DFT results

InP (110) surface, bare before adsorption, with 12.2 × 10¹⁴ H atoms/cm² adsorbed, reaction 1/2 H2(g) → H(surface), A = 1.47 nm² per surface cell by HSE06//r2SCAN+rVV10 (remark: r2SCAN+rVV10 missed its lab check on metals; a rebuilt layer, which a real surface needn't reach) -> coverage-averaged reaction energy, 0 → this coverage -0.04 eV, mean ΔE_rxn from 10.9 nm⁻² up to this coverage 0.26 eV
H-capped Si₀.₅Ge₀.₅(100)-(2×1) (one H per dimer atom) after uptake of 4.9 HF per nm², reaction HF(g) → HF(surface, split or whole), A = 1.23 nm² per surface cell by HSE06//r2SCAN+rVV10 (remark: r2SCAN+rVV10 missed its lab check on metals; a rebuilt layer, which a real surface needn't reach; one random arrangement of the alloy) -> coverage-averaged reaction energy, 0 → this coverage -1.06 eV, mean ΔE_rxn from 3.3 nm⁻² up to this coverage -1.06 eV